CdSnAs2 (Cm) was studied in HSE06 (remark: doubtful: it includes the strain energy of another functional's geometry), where its heat of formation equals -0.13 eV per atom. When CdSnAs2 (I-42d) is measured, the formation enthalpy is -60.7 kJ/mol.

B<sub>3</sub>CTi<sub>4</sub> (Pm-3m, no. 221) was studied in r²SCAN, where its heat of formation equals -0.51 eV per atom.

CrMnCo4Al2 (P4/mmm) was studied in SevenNet-l3i5 (machine-learned potential), where its heat of formation equals -0.36 eV per atom.

HgLiPS<sub>4</sub> (I-4, no. 82) was studied in PET-MAD-S 1.6+D3(BJ) (machine-learned potential), where its heat of formation equals -0.66 eV per atom.

Within r²SCAN+rVV10, HfO<sub>4</sub>Pt (Cmmm, no. 65) (optimized from a Cmmm geometry) (remark: doubtful: it includes the strain energy of another functional's geometry) is found to have a heat of formation of -2.28 eV per atom.

Within RPA@r²SCAN, N<sub>3</sub>Ta<sub>4</sub> (I4/mmm, no. 139) is found to have a heat of formation of -1.02 eV per atom.

Ge2Si7C3 (Cm) was studied in PET-MAD-S 1.6 (machine-learned potential), where its heat of formation equals 0.26 eV per atom.

GeO<sub>3</sub>Ti (Amm2, no. 38) was studied in MACE-MPA-0 (machine-learned potential), where its heat of formation equals -2.30 eV per atom.